When tetragonal ordered In0.6Ga0.4 [P4/mbm, no. 127] is calculated with r2SCAN meta-GGA, the formation energy is 0.07 eV per atom.
When monoclinic V2UNa2O6 [C2/m, no. 12] is calculated with r²SCAN+U, the formation energy is -2.61 eV per atom.
We ran r2SCAN meta-GGA on tetragonal Ni2Co5Fe [I4/mmm, no. 139] and found that its formation energy is 0.01 eV per atom.
We ran r²SCAN+rVV10 on rhombohedral CaGe3Br8 [R-3m, no. 166] and found that its formation energy is -0.98 eV per atom.
We ran r2SCAN meta-GGA on monoclinic GaZn2Au8 [C2/m, no. 12] and found that its formation energy is -0.13 eV per atom.
We ran r2SCAN meta-GGA on orthorhombic CoMn5 [Cmmm, no. 65] and found that its formation energy is -0.06 eV per atom.
When monoclinic C14H10CuO4 [P2_1/c, no. 14] is calculated with r²SCAN+rVV10, the formation energy is -0.19 eV per atom.
We ran r2SCAN meta-GGA on rhombohedral Am3O3S [R-3, no. 148] and found that its formation energy is -2.90 eV per atom.
When orthorhombic Zr24Y2O51 [Pmm2, no. 25] is calculated with r2SCAN meta-GGA, the formation energy is -3.70 eV per atom.
We ran r2SCAN meta-GGA on rhombohedral AuPtPdB [R3m, no. 160] and found that its formation energy is -0.16 eV per atom.
When monoclinic Fe3MnP2 [Pm, no. 6] is calculated with r2SCAN meta-GGA, the formation energy is -0.40 eV per atom.
When tetragonal CuRh5Sc4 [P4/mmm, no. 123] is calculated with r2SCAN meta-GGA, the formation energy is -0.86 eV per atom.